Q: What does DFT-PBEsol give for In replacing Sn (next to 2 S and 4 Se) in a sheet of Sn2GeSSe5 (x_In = 16.7%)?
A: The largest local spin magnetic moment μ_spin is 0.128 Bohr magnetons.

Task: estimate the WC result for tetragonal NbTiO4 (space group P4/mmm, no. 123).
Answer: largest local spin magnetic moment μ_spin 0.426 Bohr magnetons

Task: estimate the AM05+U result for Mn substituting for Ru in marcasite-type RuAs2 (space group Pnnm) (1 in 8).
Answer: largest local spin magnetic moment μ_spin 3.548 Bohr magnetons

Task: estimate the revPBE result for cubic FeCo (space group Pm-3m, no. 221).
Answer: largest local spin magnetic moment μ_spin 2.651 Bohr magnetons
In experiments on FeCo (Pm-3m), the ordered moment is 3 μB (B2, for Fe, ordered alloy, approximate value, polarised neutron diffraction).